Within HSE06@PBE, In6P5As in C222, no. 21 (+1.2% isotropic strain within the (001) plane) is found to have a computed direct band gap of 0.904 eV.